cubic NiSi2 (nickel disilicide) in Fm-3m (fluorite lattice, pulled along [110], free to deform laterally and in shear) was studied in r2SCAN meta-GGA (remark: this method missed its lab check; in r2SCAN an instability sets in before the peak), where its ideal tensile strength (ITS, first local maximum in true stress) equals 23.2 GPa and its ideal strength to Young's modulus ratio equals 0.133.

Ru in Fm-3m (under a constant hydrostatic pressure of 4 GPa, in tension along [111], other stresses relaxed, stress and strain counted from the hydrostatic state) was studied in DFT (PBEsol) (remark: not checked against measurements; in r2SCAN an instability sets in before the peak), where its ideal tensile strength (ITS, first local maximum in true stress) equals 57.9 GPa and its engineering strain corresponding to the ideal tensile strength equals 20 %.

Within RPBE, an ordered alloy with molybdenum at a site fraction x = 1/8 on the titanium sublattice of TiN (titanium nitride) in Fm-3m (neutral Ti7MoN8 cell of symmetry Fm-3m, in tension along [100], other stresses relaxed) (remark: not checked against measurements; earlier instabilities weren't tested; the pure host has one before its peak) is found to have an ideal tensile strength (ITS, first local maximum in true stress) of 28.2 GPa and an engineering strain corresponding to the ideal tensile strength of 12.5 %.

hexagonal CdSe (cadmium selenide) in P63mc (hexagonal wurtzite, tensile loading parallel to [10-10], cell otherwise free to deform) was studied in r2SCAN meta-GGA (remark: this method missed its lab check), where its ideal tensile strength (ITS, first local maximum in true stress) equals 7.52 GPa and its ideal strength to Young's modulus ratio equals 0.178.

An ordered alloy with manganese at a site fraction x = 1/16 on the tungsten sublattice of W (tungsten) in Im-3m (uncharged W15Mn ordered cell, symmetry Pm-3m, pulled along [100] under uniaxial stress) was studied in RPBE (remark: not checked against measurements; earlier instabilities weren't tested), where its ideal tensile strength (ITS, first local maximum in true stress) equals 24.8 GPa, its engineering strain corresponding to the ideal tensile strength equals 15 % and its change in ideal tensile strength relative to the pure host equals -9.6 %.

Within rev-vdW-DF2, rhombohedral Sb2Te3 (antimony(III) telluride) in R-3m (tetradymite structure, tensile strain along [10-10], remaining stress components zero) (remark: the same calculation in r2SCAN+rVV10 missed its lab check; in r2SCAN+rVV10 an instability sets in before the peak) is found to have an ideal tensile strength (ITS, first local maximum in true stress) of 5.73 GPa.

cubic PtAl2 (platinum dialuminide) in Fm-3m (fluorite phase, constant 2 GPa hydrostatic tensile prestress, uniaxial tension along [111] with all other stresses relaxed, stress and strain measured from the prestressed state) was studied in DFT (PBEsol) (remark: not checked against measurements; in r2SCAN an instability sets in before the peak), where its ideal tensile strength (ITS, first local maximum in true stress) equals 15.6 GPa and its engineering strain corresponding to the ideal tensile strength equals 30 %.

NiGe in Pnma (MnP-type structure, axes b < a < c, in tension along [010], other stresses relaxed) was studied in DFT (PBEsol) (remark: the same calculation in r2SCAN missed its lab check), where its ideal tensile strength (ITS, first local maximum in true stress) equals 13.6 GPa.